Simulation summary

According to r2SCAN on HSE06 geometries, Ge substituting for Si next to the N vacancy in β-trisilicon tetranitride (P6_3/m) (charge -2, spin 1/2, on the N site with 3 Si at a mean 1.74 Å, about Cs symmetry, nucleus: N with 3 Si at 1.71 to 1.78 Å, 3.78 Å from the atom with the most spin, mean of 2 alike) (remark: in a test radical the isotropic part was over 25% off the all-electron value) has an isotropic ¹⁴N hyperfine coupling a of 15.4 MHz and an axial ¹⁴N hyperfine coupling b (A∥ = a + 2b) of 1.58 MHz.